| formula | case | functional | remark | result |
|---|---|---|---|---|
| SiH$_3$SiH$_2$SiH$_2$ adsorbed on the Si-terminated HfSi(210) surface (b < c < a) | - | RPBE//rev-vdW-DF2 | the same calculation in rev-vdW-DF2 missed its lab check; an adsorbate has partly split | formation energy (against SiH4(g) and H2(g)) -0.99 eV |
| first intermediate of H$_2$SO$_5$-mediated aqueous oxidation of the Si-Ge bond in SiH(GeH$_3$)(OH)-GeH$_3$, a cluster representing SiGe | 3 further explicit waters, etchant at 1 mol/L, its parts already together, multistep oxidation; at this point: adduct | ωB97M-V/SMD//B3LYP-D4 | - | Si-Ge Wiberg bond order (bond to the leaving group) 0.98; intrinsic atomic orbital charge on the central Si 0.65 e; intrinsic atomic orbital charge on the leaving Ge 0.25 e |
| amorphous InGaZnO_x (In/Ga/Zn molar ratio 5/1/3) | O atom (neighbours Ga at 1.92 Å (which has 4 O), Zn at 2.04 Å (4 O), Zn at 2.16 Å (5 O), In at 2.25 Å (5 O); 2.76 Å from the defect) at an O vacancy holding one H (charge +1; as H on metal; the missing O was bonded to 2 In and 2 Zn; nearest metals Zn at 1.8 Å, In at 2.2 Å, In at 2.2 Å, Zn at 2.9 Å and Zn at 3.5 Å) | r2SCAN meta-GGA | not checked against measurements; a learned potential made the glass; without the cell's charged background, about 0.2 eV higher per unit of positive charge; with the core hole its sign may differ | initial-state O 1s binding-energy shift (relative to its element's mean in the defect-free film) 0.59 eV; initial-state O 1s binding-energy shift (relative to the same atom without the defect) 0.32 eV |
| intermediate in the gas-phase formation of ScBr$_2$Cl and BBrCl$_2$ from ScBr$_3$ and BCl$_3$ via ligand exchange | singlet spin state, old bonds retained alongside the new | ωB97X-D3(BJ) | - | Sc-Br distance (bond that the reaction breaks) 2.62 Å; Sc-Br Mayer bond order (bond that the reaction breaks) 0.57; B-Cl distance (bond that the reaction breaks) 1.87 Å; B-Cl Mayer bond order (bond that the reaction breaks) 0.97; Sc-Cl distance (bond that the reaction forms) 2.63 Å; Sc-Cl Mayer bond order (bond that the reaction forms) 0.42 |